Q: What does DFT-r2SCAN give for tetragonal Mn1 Pt2 Ti1 (P4/mmm)?
A: The D$_{calc}$ is 13.82 g/cm³, the formation energy with respect to competing phases is 18 meV/atom, the cohesive energy per atom is 5.68 eV/atom and the density of states at the Fermi level is 0.74 per eV per atom.

Task: estimate the RPBE result for the orthorhombic Ge1 Ta3 Te6 (010) surface (Pnma).
Answer: RPBE-calculated adsorption energy E$_{ads}$ for OH 1.64 eV

Q: What does r2SCAN+rVV10 give for CS2 (Cmce)?
A: The rigidity modulus is 3 GPa and the Young's modulus is 8 GPa.

Task: estimate the r2SCAN+rVV10 result for CuScSnS3 (Cmc21).
Answer: bulk modulus B 48 GPa

Q: What does HSE06, as a correction to r2SCAN+U+rVV10 give for the (121) surface of NdCrO3 (Pnma) (remark: 4f levels left out)?
A: The E$_{vac}$ − E$_{VBM}$ (HSE06) is 6.53 eV and the HSE06 electron affinity is 2.12 eV.

Task: estimate the r2SCAN+U result for trigonal Ba1 Cr1 O6 Re1 (P312).
Answer: rigidity modulus 38 GPa and Young's modulus 101 GPa

Task: estimate the DFT-r2SCAN result for the tetragonal Al9 Ir2 La1 (211) surface (I4$_1$/amd).
Answer: γ$_{surf}$ 1.23 J m-2

Task: estimate the DFT-r2SCAN result for orthorhombic Hg1 S2 Sc4 (Cmcm).
Answer: D$_{calc}$ 5.22 g/cm³, formation energy with respect to competing phases 2 meV/atom, cohesive energy per atom 4.62 eV/atom and density of states at the Fermi level 0.63 per eV per atom